DFT results

DD-PBE0 on HSE06 geometries gives a vanadium-for-La substitution in hexagonal lanthanum(III) oxide (charge +1, spin 1/2, about Cs symmetry, nucleus: La with 7 O at 2.37 to 2.72 Å, 3.97 Å from the atom with the most spin, mean of 2 alike) (remark: hardly checked against measurements for such a metal; the isotropic part lacks core polarization) an isotropic ¹³⁹La hyperfine coupling a of -2.64 MHz and an axial ¹³⁹La hyperfine coupling b (A∥ = a + 2b) of -0.25 MHz.